Compound; Space group; System; Functional; Result
Pd2Si; P-62m; Pt migration by the interstitial mechanism; r2SCAN; "Bader charge on Pt at the saddle point -0.86 e; magnetic moment of Pt at the transition state 0 μB; relaxation volume at the saddle point 28.3 Å^3; nearest platinum-silicon distance at the transition state 2.36 Å; nearest platinum-palladium distance at the transition state 2.67 Å"
TaN; P-62m; platinum hopping between interstitial positions; r2SCAN; "Bader charge on Pt at the saddle point -0.80 e; magnetic moment of Pt at the transition state 0 μB; relaxation volume at the saddle point 23.7 Å^3; nearest platinum-nitrogen distance at the transition state 1.99 Å; nearest platinum-tantalum distance at the transition state 2.39 Å"
ZrSi2; Cmcm; platinum diffusing by the vacancy mechanism, Si-site substitution with a V_Si partner, c < a < b setting; r2SCAN; "QTAIM charge of Pt in the ground-state configuration -1.32 e; μ(Pt) in the lowest-energy state 0 μB; relaxation volume in the lowest-energy state -2.7 Å^3; shortest Pt–Si interatomic distance in the most stable configuration 2.53 Å; shortest Pt–Zr interatomic distance in the most stable configuration 2.87 Å"
bare Pt(111); -; "surface Pt atom (bonded to 9 Pt, and to C of the adsorbate; 0.2 Å above the adsorbate-free surface's top heavy atom; one of 2 alike) beside intact adsorbed C2H4, coverage 0.94 per nm²"; r²SCAN on r²SCAN+rVV10 geometries; "Bader charge on Pt in the ground state 0.05 e; Bader charge on core-ionised Pt, counting the hole's positive charge 0.08 e"
TiSi; Pnma; added Pt atom, having taken the site of one Si, which it pushed off; r2SCAN; "partial charge on platinum from Bader analysis -2.34 e; Pt magnetic moment 0 μB; relaxation volume 23.8 Å^3; shortest Pt-Si interatomic distance 2.25 Å; shortest Pt-Ti interatomic distance 2.65 Å"
RuSi; Pm-3m; Pt on Si's site; r2SCAN; "partial charge on platinum from Bader analysis -0.54 e; Pt magnetic moment 0 μB; relaxation volume 5.2 Å^3; shortest Pt-Ru interatomic distance 2.61 Å; shortest Pt-Si interatomic distance 2.90 Å"